DFT results

1. Si₂SbTe₂Se (#6): rVV10 formation energy 0.09 eV per atom
2. GaZnMg (#107): DFT (r2SCAN) formation energy 0.00 eV per atom
3. SrRhO6I (P312): SevenNet-0+D3(BJ) (machine-learned potential) formation energy -1.30 eV per atom
4. WGdO₄ (#65): hybrid DFT (HSE06) (remark: doubtful: it includes the strain energy of another functional's geometry) formation energy -2.65 eV per atom
5. MnAl2Pb (P63/mmc): DFT-PBEsol formation energy 0.27 eV per atom
6. delta-AuSn (P63/mmc): DFT (r2SCAN) formation energy -0.13 eV per atom [lab value: formation enthalpy -30.5 kJ/mol (hexagonal, 298 K)]
7. Nb8Ga (I4/mmm): DFT (r2SCAN) formation energy -0.09 eV per atom
8. CdSnSeTe (Amm2): SCAN (remark: doubtful: it includes the strain energy of another functional's geometry) formation energy -0.24 eV per atom
9. Sn₄Si₉C (#8): DFT-PBEsol (remark: doubtful: it includes the strain energy of another functional's geometry) formation energy 0.25 eV per atom
10. In₈As₇Sb (#146): SevenNet-0 (machine-learned potential) formation energy -0.12 eV per atom
11. IrNi5CuAu (Immm): DFT-PBEsol formation energy 0.09 eV per atom
12. zirconium monotelluride (ZrTe) (#225): vdW-DF-cx formation energy -0.53 eV per atom
13. GeBi₂Se₄ (#166): DFT (LDA) (remark: doubtful: it includes the strain energy of another functional's geometry) formation energy -0.11 eV per atom
14. AlCdAgTe₃ (#8): hybrid DFT (HSE06) formation energy -0.51 eV per atom
15. Ta2Co2AlAs (I-42d): SevenNet-0 (machine-learned potential) formation energy -0.38 eV per atom
16. GaAlPd₅Ca (#63): DFT-PBEsol formation energy -0.73 eV per atom
17. Pb₅Se₄Te (#160): DFT-PBEsol formation energy -0.28 eV per atom
18. Sn₂Pd₉Hf (#123): DFT (LDA) formation energy -0.69 eV per atom
19. Pt₅S₈Se₂ (#164): DFT (LDA) (remark: doubtful: it includes the strain energy of another functional's geometry) formation energy -0.49 eV per atom
20. CdHg₂Te₃ (#139): hybrid DFT (HSE06) formation energy -0.17 eV per atom
21. Nb₄N₃ (#166): DFT-PBEsol formation energy -1.09 eV per atom
22. Al₂Ga₂N₃P (#8): DFT-PBEsol formation energy -0.69 eV per atom
23. WZr₂Si₂ (#127): PET-MAD-S 1.6 (machine-learned potential) formation energy -0.78 eV per atom
24. PbSnSi₄CGe₅ (#146): MACE-MPA-0 (machine-learned potential) formation energy 0.25 eV per atom
25. Ni₄Pt₂FeMn (#25): optPBE-vdW (remark: doubtful: it includes the strain energy of another functional's geometry) formation energy -0.16 eV per atom
26. Sr3HfTiO7 (I4mm): DFT-PBEsol formation energy -3.29 eV per atom
27. WLi₂F₆ (#163): DFT-PBEsol formation energy -2.52 eV per atom
28. Sr2HgGe (Pm-3m): DFT (r2SCAN) formation energy -0.59 eV per atom
29. MgLu2SiSe6 (R-3): vdW-DF-cx (remark: doubtful: it includes the strain energy of another functional's geometry) formation energy -1.20 eV per atom
30. Zn₅Hf₃ (#47): DFT (r2SCAN) formation energy -0.18 eV per atom
31. C₁₂H₁₂I₄CuN₂ (#2): r2SCAN+D3(BJ) formation energy -0.15 eV per atom
32. potassium hexafluoroaluminate (K₃AlF₆) (#87): DFT (LDA) (remark: doubtful: it includes the strain energy of another functional's geometry) formation energy -3.36 eV per atom [lab value: K3AlF6 (tetragonal, I41/a): formation enthalpy -3326.3 kJ/mol, or -3.4475 eV/atom (298 K)]